Calculated properties

an O vacancy with added H near the interface of amorphous HfO2 on amorphous InGaZnO4, 1.1 Å into the amorphous HfO2 from interface 1 by HISS (remark: one site in one model; one charge is only metastable; the passivant doesn't stay bonded at the defect; includes a wider rearrangement of the stack; the same calculation in HSE06 missed its lab check) -> E(+3/+1) − EV, with EV of amorphous InGaZnO4 4.47 eV
N on O's site with added H near the interface of amorphous SiO2 on amorphous InGaZnO4, 3.0 Å into the amorphous InGaZnO4 from interface 1 by HSE06 (remark: one site in one model; a metastable level; the passivant doesn't stay bonded at the defect; includes a wider rearrangement of the stack; an unsure charge correction; its depth differs with its charge; this method missed its lab check) -> E(+3/+2) − EV, with EV of amorphous InGaZnO4 1.25 eV
C on O's site with added H near the interface of amorphous Al2O3 on amorphous InGaZnO4, 2.8 Å into the amorphous InGaZnO4 from interface 1 by TASK (remark: one site in one model; the glass itself may hold the carrier; the passivant doesn't stay bonded at the defect; includes a wider rearrangement of the stack; an unsure charge correction; its depth differs with its charge; the same calculation in HSE06 missed its lab check) -> E(+7/+3) − EV, with EV of amorphous InGaZnO4 1.67 eV